First-principles data

We ran rev-vdW-DF2 on cyclo[C(CH3)CH2CH2CH2CH2] adsorbed on Al-terminated D023-ZrAl3(110) (remark: this method missed its lab check) and found that its formation energy with CH$_{4}$(g) and H$_{2}$(g) as reference states is 4.02 eV. When Ge on Si's site near the interface of pseudomorphic Si0.75Ge0.25 on Si(001) (2.0 Å into the Si from interface 1, at a site bonded to 4 Si, Fermi level at the VBM of Si0.75Ge0.25, against Ge and Si) is calculated with r²SCAN (remark: one site in one model; not checked against measurements), the E$_{form}$(q = 0) is 0.03 eV. When C on Si's site near the interface of SiO2 on the polar faces of 4H-SiC (model 3) (0.8 Å into the 4H-SiC from interface 1, the Si face, (0001), of 4H-SiC against SiO2, at a site bonded to 3 C + 1 O, Fermi level at the VBM of 4H-SiC, against graphite and Si) is calculated with HISS (remark: one site in one model; its rebonding leaves an atom further out short of a bond; not checked against measurements), the E$_{form}$(q = +2) is 4.84 eV. We ran HSE06 on interstitial O near the interface of amorphous HfO2 on amorphous In2O3 (1.1 Å into the amorphous In2O3 from interface 2, bonded to 2 In + 1 O at charge +2, bonded to 1 Hf + 3 In at charge -2, Fermi level at the VBM of amorphous In2O3, against O2 molecules) (remark: one site in one model; includes a wider rearrangement of the stack; the defect moves or rebonds away from this site; not converged with the cell's size; not checked against measurements) and found that its E$_{form}$(q = 0) is 0.69 eV and its E$_{form}$(q = -1) is 3.08 eV. We ran HSE06 on N on O's site near the interface of amorphous Al2O3 on amorphous InGaZnO4 (1.8 Å into the amorphous InGaZnO4 from interface 2, at a site bonded to 2 In + 2 Zn, Fermi level at the VBM of amorphous InGaZnO4, against N2 molecules and O2 molecules) (remark: one site in one model; includes a wider rearrangement of the stack; not converged with the cell's size; an unsure charge correction; not checked against measurements) and found that its E$_{form}$(q = +5) is -6.06 eV, its E$_{form}$(q = +4) is -4.16 eV and its E$_{form}$(q = +3) is -1.46 eV. We ran r2SCAN+rVV10//rev-vdW-DF2 on SiH$_{2}$CH$_{3}$(ads) on TiSi$_{2}$(111) (C54 phase, Si termination) with a precoverage of 8.8 Si/nm² (A = 1.36 nm²) (remark: the same calculation in rev-vdW-DF2 missed its lab check on clean surfaces) and found that its reaction energy to form it from the gases CH$_{4}$, SiH$_{4}$ and H$_{2}$ is -0.50 eV and its adsorption energy penalty vs. the clean surface (positive = weaker binding) is -0.20 eV. We ran rev-vdW-DF2 on CH3CH(CH3)NCCH3 adsorbed on Ni/Si-terminated NiSi(010) (axes b < a < c) (remark: this method missed its lab check) and found that its reaction energy to form it from the gases CH$_{4}$, NH$_{3}$ and H$_{2}$ is 2.76 eV. When fluorine interstitial defect in amorphous In-Ga-Zn oxide of metal composition In:Ga:Zn = 5:1:3 (at a site where it rests at charge -1 as a fluoride ion, with F bonded to Ga at 2.10 Å, In at 2.33 Å, Zn at 2.35 Å, In at 2.48 Å, Fermi level at the conduction band minimum, against ½F2) is calculated with r²SCAN (remark: a learned potential made the glass; not checked against measurements; one site in one model), the E$_{form}$, charge state -1 is -3.33 eV. We ran rev-vdW-DF2 on N atom on Ir(111) precovered with 2.5 N,N′-dimethylacetamidinate (Me-amd) groups per nm² (1.61 nm² cell, Me-amd: N,N'-dimethylacetamidinate) (remark: this method missed its lab check on clean surfaces) and found that its formation energy with NH$_{3}$(g) and H$_{2}$(g) as reference states is 0.48 eV. When CCCHCC adsorbed on Al/Cu-terminated θ-CuAl2(101) is calculated with optB88-vdW//rev-vdW-DF2 (remark: the same calculation in rev-vdW-DF2 missed its lab check), the formation energy with CH$_{4}$(g) and H$_{2}$(g) as reference states is 8.35 eV. When N adatom on the Mo(110) surface with an initial Cl areal density of 8.9 nm⁻² (A = 1.12 nm²) is calculated with rev-vdW-DF2 (remark: this method missed its lab check on clean surfaces; the layer rearranges into a higher form than its reference, and a lower one may exist), the formation energy with NH$_{3}$(g) and H$_{2}$(g) as reference states is -0.13 eV and the adsorption energy penalty vs. the clean surface (positive = weaker binding) is 0.81 eV. We ran optB88-vdW//rev-vdW-DF2 on SiH$_{3}$SiH$_{2}$SiH$_{2}$ adsorbed on the Si/Ti-terminated Ti$_{5}$Si$_{3}$(0001) surface (remark: the same calculation in rev-vdW-DF2 missed its lab check; the program warned about an electronic state; an adsorbate has partly split; some starts fell apart, so it may be short-lived) and found that its formation energy with SiH$_{4}$(g) and H$_{2}$(g) as reference states is -2.73 eV. We ran HISS on In_As near the HfO$_{2}$/In-terminated InAs(001) interface (1.1 Å into the InAs from interface 2, the lower cation-terminated (001) face of InAs against HfO2, at a site bonded to 4 In, Fermi level at the VBM of InAs, against tetragonal In and grey As) (remark: one site in one model; a hybrid's energy for a metal is a doubtful reference; not checked against measurements) and found that its E$_{form}$(q = 0) is 2.07 eV, its E$_{form}$(q = -1) is 2.80 eV and its E$_{form}$(q = -2) is 3.67 eV. When CH$_{3}$N(CH$_{2}$)CH$_{3}$ on Al-terminated NiAl(100) is calculated with rev-vdW-DF2 (remark: this method missed its lab check), the reaction energy to form it from the gases CH$_{4}$, NH$_{3}$ and H$_{2}$ is 1.25 eV. We ran HISS on nitrogen vacancy near the SiO$_{2}$/GaN(1$\bar{1}$00) interface (0.5 Å into the GaN from interface 1, at a site bonded to 3 Ga + 1 Si, Fermi level at the VBM of GaN, against N2 molecules) (remark: one site in one model; includes a wider rearrangement of the stack; the carrier is trapped on other atoms nearby; not checked against measurements) and found that its E$_{form}$(q = 0) is 4.10 eV. When the adsorbate cyclo[C(CH$_{2}$CH$_{3}$)(Si)CHCHCHCH] on a CoSi$_{2}$(110) slab with Co and Si both in the terminating layer is calculated with RPBE//rev-vdW-DF2 (remark: the same calculation in rev-vdW-DF2 missed its lab check), the reaction energy to form it from the gases CH$_{4}$, SiH$_{4}$ and H$_{2}$ is 7.86 eV. We ran rev-vdW-DF2 on CH$_{2}$OH adsorbed on the (211) face of rhodium after preadsorption of 1.7 C5H4CH3 groups per nm² (A = 1.78 nm²) (remark: this method missed its lab check on clean surfaces; the layer has a lower arrangement that the search missed) and found that its reaction energy to form it from the gases CH$_{4}$, H$_{2}$O and H$_{2}$ is 0.64 eV. When interstitial H near the interface of Si4O5N2 on Si(001) (1.3 Å into the Si from interface 1, bonded to 1 N at charge +1, bonded to 1 Si at charge -1, Fermi level at the VBM of Si, against H2 molecules) is calculated with HSE06 (remark: one site in one model; not checked against measurements), the E$_{form}$(q = -1) is 1.85 eV. We ran RPBE//rev-vdW-DF2 on CHCCC adsorbed on the Al/Ru-terminated RuAl(110) surface (remark: the same calculation in rev-vdW-DF2 missed its lab check) and found that its formation energy with CH$_{4}$(g) and H$_{2}$(g) as reference states is 6.83 eV. We ran r²SCAN on H_i near the interfaces of the HfO$_{2}$/SiO$_{2}$/Si(110) stack (1.8 Å into the amorphous SiO2 from interface 1, the upper (110) face of Si against SiO2, bonded to 1 O at charge +1, bonded to 1 Hf + 1 Si at charge -1, Fermi level at the VBM of Si, against H2 molecules) (remark: one site in one model; not checked against measurements) and found that its E$_{form}$(q = +1) is 0.54 eV. When N on O's site in amorphous InGaZnO4 (cooled at 270 K/ps) (at an O site originally bonded to Ga at 1.87 Å, Ga at 1.92 Å, In at 2.18 Å, Zn at 2.22 Å, Fermi level at the conduction band minimum, against ½N2 and ½O2) is calculated with DD-PBE0 (remark: a learned potential made the glass; not checked against measurements, and a related check on crystals missed; one site in one model; may include the glass's own relaxation; includes a lasting rearrangement of the glass), the E$_{form}$, charge state -1 is 3.10 eV. When CH$_{2}$OH adsorbed on the (0001) face of ruthenium already covered with 1.3 cyclopentadienyl ligands per square nanometer (A = 1.59 nm²) is calculated with optB88-vdW//rev-vdW-DF2 (remark: the same calculation in rev-vdW-DF2 missed its lab check on clean surfaces), the reaction energy to form it from the gases CH$_{4}$, H$_{2}$O and H$_{2}$ is 0.86 eV. We ran rev-vdW-DF2 on Ni(C$_{2}$H$_{5}$)Cl on Al-terminated Ni$_{2}$Al$_{3}$(10$\bar{1}$1) (remark: this method missed its lab check) and found that its E$_{f}$ (vs. Ni(s), CH$_{4}$(g), HCl(g), H$_{2}$(g)) is -1.42 eV. When a-In-Ga-O (In:Ga = 2:1) containing an Cl_i defect (site where it relaxes to chloride at q = -1, with Cl–In bonds of 2.49 and 2.86 Å, Fermi level at the CBM, referenced to ½Cl$_{2}$) is calculated with HSE06 (relaxed in HSE06) (remark: a learned potential made the glass; not checked against measurements; one site in one model; the glass itself moved as HSE06 relaxed it), the E$_{form}$, charge state -1 is -0.45 eV. When Hf(NH)Cl$_{2}$ adsorbed on the Hf/N-terminated HfN(100) surface is calculated with optB88-vdW//rev-vdW-DF2 (remark: the same calculation in rev-vdW-DF2 missed its lab check), the E$_{f}$ (vs. Hf(s), HCl(g), NH$_{3}$(g), H$_{2}$(g)) is -6.18 eV. We ran RPBE//rev-vdW-DF2 on RuH(PF$_{3}$) adsorbate on RuSi(110) in the CsCl structure, terminated by both Ru and Si, carrying 12.3 preadsorbed Si per nm² (A = 0.97 nm²) (remark: the same calculation in rev-vdW-DF2 missed its lab check on clean surfaces; the surface itself rearranges) and found that its E$_{f}$ (vs. Ru(s), HF(g), PH$_{3}$(g), H$_{2}$(g)) is -2.41 eV and its adsorption energy penalty vs. the clean surface (positive = weaker binding) is -1.31 eV. We ran r²SCAN on the oxygen vacancy near the interface between Al$_{2}$O$_{3}$ and As-terminated In$_{0.5}$Ga$_{0.5}$As(001) (1.3 Å into the amorphous Al2O3 from interface 2, the lower As-terminated (001) face of In0.5Ga0.5As against Al2O3, at a site bonded to 3 Al, Fermi level at the VBM of In0.5Ga0.5As, against O2 molecules) (remark: one site in one model; includes a wider rearrangement of the stack; not converged with the cell's size; not checked against measurements) and found that its E$_{form}$(q = 0) is 5.58 eV. When interstitial H near the interface of ZrO2/SiO2 on Si(001) (2.7 Å into the amorphous SiO2 from interface 3, the second interface of SiO2 with ZrO2, bonded to 1 O at charge +1, bonded to 1 Si at charge -1, Fermi level at the VBM of Si, against H2 molecules) is calculated with HISS (remark: one site in one model; not checked against measurements), the E$_{form}$(q = +1) is -0.33 eV and the E$_{form}$(q = -1) is 1.55 eV. We ran r²SCAN on an O vacancy near the interface of amorphous Y2O3 on amorphous SiO2 (1.3 Å into the amorphous SiO2 from interface 1, at a site bonded to 2 Si + 1 Y, Fermi level at the VBM of amorphous Y2O3, against O2 molecules) (remark: one site in one model; not checked against measurements) and found that its E$_{form}$(q = 0) is 5.83 eV. When MoHCp adsorbed on Si-terminated Mo5Si3(110) is calculated with rev-vdW-DF2 (remark: this method missed its lab check), the formation energy E$_{f}$ with respect to solid molybdenum and gaseous CH$_{4}$ and H$_{2}$ is 3.76 eV. When atomic H adsorbed on Si-terminated MnP-type RhSi(011) (axes b < a < c) precovered with 6.3 Cl per nm² (1.58 nm² cell) is calculated with optB88-vdW//rev-vdW-DF2 (remark: the same calculation in rev-vdW-DF2 missed its lab check on clean surfaces), the formation energy w.r.t. H$_{2}$ gas is -0.31 eV and the adsorption energy penalty vs. the clean surface (positive = weaker binding) is 0.00 eV. We ran HISS on N on O's site near the interface of SiO2 on Si(001) (0.5 Å into the amorphous SiO2 from interface 2, at a site bonded to 2 Si, Fermi level at the VBM of Si, against N2 molecules and O2 molecules) (remark: one site in one model; not checked against measurements) and found that its E$_{form}$(q = 0) is 4.84 eV and its E$_{form}$(q = -1) is 5.03 eV.